DFT results

r²SCAN+U gives Ag3MnF8 (space group R-3, rhombohedral) a N(EF) of 0.41 per eV per atom.
r²SCAN+U predicts that CuNiO2 (space group P63/mmc, hexagonal) has a N(EF) of 0.39 per eV per atom.
r²SCAN predicts that CeAmIn6 (space group P4/mmm, tetragonal) has a N(EF) of 0.51 per eV per atom.
r²SCAN predicts that GaZr3N2 (space group P63/mmc) has a N(EF) of 0.46 per eV per atom.
r²SCAN predicts that TiTa3C4 (space group Pm-3m, cubic) has a N(EF) of 0.29 per eV per atom.
r²SCAN predicts that Sr2CaPd4Ga3 (space group P-4m2) has a N(EF) of 0.53 per eV per atom.
r²SCAN predicts that Ni2CuZn (space group P4/mmm, tetragonal) has a N(EF) of 0.24 per eV per atom.
r²SCAN predicts that La7Ru3 (space group Pnma, orthorhombic) has a N(EF) of 0.83 per eV per atom.
r²SCAN gives LaY2ScS4 (space group P2/m, monoclinic) a N(EF) of 0.52 per eV per atom.
r²SCAN predicts that Mn2CoGe (space group P4/mmm, tetragonal) has a N(EF) of 0.29 per eV per atom.
r²SCAN predicts that Y4CoSb (space group P21/m) has a N(EF) of 0.43 per eV per atom.
r²SCAN predicts that Mg2AlSn (space group I4/mmm, tetragonal) has a N(EF) of 0.36 per eV per atom.
r²SCAN gives Ca2Rh5InB2 (space group P4/mbm, tetragonal) a N(EF) of 0.32 per eV per atom.
r²SCAN gives YIr2PdB (space group P4/mmm) a N(EF) of 0.15 per eV per atom.
r²SCAN gives Ca2NiPd2 (space group Immm) a N(EF) of 0.37 per eV per atom.
r²SCAN predicts that La2ScRh4Sb3 (space group P-4m2) has a N(EF) of 0.63 per eV per atom.